Within HSE06, CoCuO4 (I41md) (at 16 GPa) is found to have a calculated energy band gap of 0.00 eV. C7H7N5O2S (#2) (pressure: 3 GPa) was studied in HSE06+D3(BJ), where its calculated energy band gap equals 4.63 eV. Within HSE06, TaOF2 (#123) is found to have a calculated energy band gap of 0.00 eV. Within HSE06, CdSnBi2 (P4/mmm) is found to have a calculated energy band gap of 0.00 eV. TaNa2CsSe3O (#8) was studied in GW (G₀W₀@HSE06), where its calculated energy band gap equals 4.64 eV. Rb2SBr4 (#139) (+3% shear deformation between [100] and [001]) was studied in HSE06, where its calculated energy band gap equals 3.13 eV. Within PBEsol+DMFT, MoPF6 (#148) is found to have a calculated energy band gap of 3.43 eV. Within PBE0@PBE, ordered Ge0.25Sn0.75O2 (#10) is found to have a calculated energy band gap of 3.41 eV. Zn4Cd2S5Te (#143) was studied in AM05, where its calculated energy band gap equals 1.75 eV. Within r2SCAN, Ta2Sc2BC2 (#1) (lattice parameters set to Sc2Mo2BC2 values) is found to have a calculated energy band gap of 0.00 eV. Within HSE06, CrCu2Ag2Te4 (#12) (lattice parameters set to Na2Cu2CrTe4 values) is found to have a calculated energy band gap of 0.00 eV. GaBP2 (P3m1) (+1.6% biaxial strain in the (11-20) plane, other dimensions held) was studied in GW (G₀W₀@r2SCAN), where its calculated energy band gap equals 1.00 eV. Within r2SCAN, Ag5Ni3 (P2/m) is found to have a calculated energy band gap of 0.00 eV. Within r2SCAN+D3(BJ)-ATM, SrPtCuGa2 (P4/nmm) (+1% biaxial strain in the (001) plane) is found to have a calculated energy band gap of 0.00 eV. Co2Cu2In2BiSb (P1) (P1 order with 67% unlike pairs) was studied in HSE06, where its calculated energy band gap equals 0.00 eV. Within PBEsol, AgLuSSe (#12) is found to have a calculated energy band gap of 1.64 eV. Hf2WCo3AlGe2 (Pm) was studied in HSE03, where its calculated energy band gap equals 0.00 eV. Within evGW0@r2SCAN, ordered Ba0.5Ca0.5AgAs (#164) (+1.5% strain along [11-20], no Poisson relaxation) is found to have a calculated energy band gap of 0.23 eV. CrV6Ge (#200) (pressure: 9 GPa) was studied in PBEsol, where its calculated energy band gap equals 0.00 eV. Within SCAN+rVV10, In2Pt (#140) (lattice parameters set to RhIn2 values) is found to have a calculated energy band gap of 0.00 eV. Within PBEsol, Cd3S2Se (#15) is found to have a calculated energy band gap of 0.00 eV. Within HSE06, a two-dimensional (2D) nanosheet of WNI is found to have a calculated energy band gap of 0.00 eV. ReMo3Se4Te4 (#6) (+0.5% uniaxial deformation along [010]) was studied in rev-vdW-DF2, where its calculated energy band gap equals 0.00 eV. Within HSE06+D3(BJ), C17H10N5O8S4 (#2) is found to have a calculated energy band gap of 1.03 eV.